Calculated properties

According to LDA, SiSn [#119] has a mean atomic volume of 20.6 Å³ per atom.